## low-density amorphous InGaZnO4 (5.24 g/cm³), O atom (neighbours Ga at 1.91 Å (which has 4 O), Zn at 1.92 Å (4 O), Ga at 1.94 Å (4 O), Zn at 2.43 Å (4 O); 2.71 Å from the defect) at an O vacancy (charge +2; the missing O was bonded to 2 In and 2 Zn; nearest metals In at 2.0 Å, Zn at 2.2 Å, Zn at 2.3 Å, Ga at 3.4 Å and Ga at 3.8 Å)
r2SCAN results
remark: such values missed their lab check; a learned potential made the glass; includes a lasting rearrangement of the glass
¹⁷O quadrupole coupling constant (C_Q): 3.88 MHz
ηQ: 0.06

## a-In–Ga–Zn–O with cation ratio In:Ga:Zn = 1:1:2, O atom (bonded to 1 In, 1 Ga and 1 Zn; 2.97 Å from the defect) at interstitial H (charge +1; as a hydroxyl; nearest metals Ga at 2.5 Å, Zn at 2.6 Å, Zn at 2.6 Å, Ga at 2.7 Å and In at 2.7 Å)
HSE06 on r²SCAN geometries results
remark: such values missed their lab check; a learned potential made the glass
¹⁷O quadrupole coupling constant (C_Q): 5.21 MHz

## non-crystalline Ga-Zn oxide of metal composition Ga:Zn = 2:1, O atom (bonded to 1 Ga and 3 Zn at 1.91 to 2.10 Å), undefected host, quenched structure no. 1
r2SCAN results
remark: such values missed their lab check; a learned potential made the glass; the sign means little, as η is near 1
¹⁷O quadrupole coupling constant (C_Q): -1.26 MHz
ηQ: 0.95

## amorphous In-Zn oxide (In:Zn = 1:3), O atom (bonded to 1 In and 3 Zn; 3.27 Å from the defect) at an O vacancy (charge +2; the missing O was bonded to 3 In and 1 Zn; nearest metals Zn at 1.7 Å, In at 2.6 Å, In at 2.7 Å, In at 2.8 Å and Zn at 3.2 Å)
LAK on r²SCAN geometries results
remark: such values missed their lab check; a learned potential made the glass; includes a lasting rearrangement of the glass
¹⁷O quadrupole coupling constant (C_Q): -2.34 MHz

## Ga2O3 in the amorphous phase, O atom (bonded to 3 Ga; 3.86 Å from the defect) at interstitial H (charge +1; as a hydroxyl; nearest metals Ga at 2.4 Å, Ga at 2.5 Å, Ga at 2.6 Å, Ga at 2.7 Å and Ga at 3.2 Å)
r2SCAN results
remark: such values missed their lab check; a learned potential made the glass
¹⁷O quadrupole coupling constant (C_Q): 4.49 MHz
ηQ: 0.53

## a-In–Ga–Zn–O with cation ratio In:Ga:Zn = 2:1:3, O atom (bonded to 2 In and 1 Ga; 2.49 Å from the defect) at an O vacancy (charge +2; the missing O was bonded to 1 In, 1 Ga and 2 Zn; nearest metals Zn at 1.8 Å, In at 2.1 Å, Zn at 2.5 Å, Ga at 2.7 Å and Zn at 3.1 Å)
LAK on r²SCAN geometries results
remark: such values missed their lab check; a learned potential made the glass; includes a lasting rearrangement of the glass
¹⁷O quadrupole coupling constant (C_Q): 5.83 MHz

## amorphous In-Ga-Zn oxide (In:Ga:Zn = 1:1:4), O atom (bonded to 1 Ga and 3 Zn; 3.29 Å from the defect) at an O vacancy (charge 0; the missing O was bonded to 1 In, 1 Ga and 1 Zn; nearest metals Ga at 1.4 Å, In at 1.8 Å, Zn at 2.5 Å, In at 3.5 Å and In at 3.5 Å)
HSE06 on r²SCAN geometries results
remark: such values missed their lab check; a learned potential made the glass
¹⁷O quadrupole coupling constant (C_Q): -2.30 MHz

## non-crystalline In-Ga oxide of metal composition In:Ga = 1:1, O atom (bonded to 2 In and 2 Ga; 3.50 Å from the defect) at interstitial H (charge -1; as a hydroxyl; nearest metals Ga at 2.5 Å, Ga at 2.5 Å, Ga at 2.5 Å, In at 2.5 Å and Ga at 3.1 Å)
LAK on r²SCAN geometries results
remark: such values missed their lab check; a learned potential made the glass; metals trap two of the electrons, and in HSE06 such forms are almost never as stable as charge +1; includes a lasting rearrangement of the glass
¹⁷O quadrupole coupling constant (C_Q): 2.80 MHz

## In2O3 in the amorphous phase, O atom (bonded to 4 In at 2.08 to 2.40 Å), undefected host, quenched structure no. 4
r2SCAN results
remark: such values missed their lab check; a learned potential made the glass
¹⁷O quadrupole coupling constant (C_Q): -1.30 MHz
ηQ: 0.73

## a-In–Ga–Zn–O with cation ratio In:Ga:Zn = 1:3:2, O atom (bonded to 2 Ga and 1 Zn; 2.94 Å from the defect) at an O vacancy (charge +2; the missing O was bonded to 1 In, 1 Ga and 2 Zn; nearest metals In at 2.4 Å, Zn at 2.5 Å, Zn at 2.8 Å, Ga at 3.0 Å and Ga at 3.3 Å)
r2SCAN results
remark: such values missed their lab check; a learned potential made the glass
¹⁷O quadrupole coupling constant (C_Q): -5.27 MHz
ηQ: 0.74

## a-In–Ga–Zn–O with cation ratio In:Ga:Zn = 5:1:6, O atom (bonded to 1 In and 2 Zn; 3.86 Å from the defect) at an O vacancy holding two H (charge 0; as two H on metals; the missing O was bonded to 3 In; nearest metals In at 2.0 Å, In at 2.4 Å, In at 2.5 Å, In at 2.6 Å and In at 3.1 Å)
HSE06 on r²SCAN geometries results
remark: such values missed their lab check; a learned potential made the glass; includes a lasting rearrangement of the glass
¹⁷O quadrupole coupling constant (C_Q): -3.21 MHz

## non-crystalline In-Zn oxide of metal composition In:Zn = 1:5, O atom (bonded to 3 In and 1 Zn; to 3 In and 2 Zn without the defect; 2.49 Å from the defect) at interstitial H (charge -1; as H on metal; nearest metals Zn at 1.7 Å, Zn at 1.9 Å, In at 2.5 Å, Zn at 2.6 Å and Zn at 2.7 Å)
r2SCAN results
remark: such values missed their lab check; a learned potential made the glass; usually not the lowest form at this charge
¹⁷O quadrupole coupling constant (C_Q): -1.89 MHz
ηQ: 0.86